Calculated properties

formula & method & remark & result \\
\hline
BaNb$_4$O$_6$(001) on top of GaSb(110) & r2SCAN+rVV10 with HSE06 band edges & this method failed a lab check: a barrier's change between two metals on one substrate & φ$_{Bn}$ 0.03 eV; φ$_{Bp}$ 0.59 eV \\
Pd(110) on top of LaYO$_3$(100) & r2SCAN+rVV10 with HSE06 band edges & this method failed a lab check: a barrier's change between two metals on one substrate & φ$_{Bn}$ 3.64 eV; φ$_{Bp}$ 2.72 eV \\
P6/mmm LaGa2(0001) on P21 HfZrO4(001) [ferroelectric hafnia (100)] & r2SCAN+rVV10 with HSE06 band edges & this method failed a lab check: a barrier's change between two metals on one substrate & φ$_{Bn}$ 1.04 eV; φ$_{Bp}$ 4.68 eV \\
TaNi$_3$(001) on top of hexagonal BN(0001) & r2SCAN+rVV10 with HSE06 band edges & this method failed a lab check: a barrier's change between two metals on one substrate & φ$_{Bn}$ 2.64 eV; φ$_{Bp}$ 2.88 eV \\
LaGaO$_3$(120) (orthorhombic perovskite type)/Pd(001) interface & r2SCAN+rVV10 with HSE06 band edges & - & φ$_{Bn}$ 2.98 eV \\
Yb$_3$Ge$_5$ on SiGe(110) & r2SCAN with HSE06 band edges & - & φ$_{Bn}$ 0.87 eV; φ$_{Bp}$ 0.16 eV \\
Y$_3$Au$_2$ on β-Ga$_2$O$_3$(100) & r2SCAN with HSE06 band edges & this method failed its lab check & φ$_{Bn}$ 0.09 eV; φ$_{Bp}$ 4.10 eV \\
LaSb(100) on top of TeO$_2$(101) & r2SCAN+rVV10 with HSE06 band edges & this method failed a lab check: a barrier's change between two metals on one substrate & φ$_{Bn}$ 0.99 eV; φ$_{Bp}$ 3.14 eV \\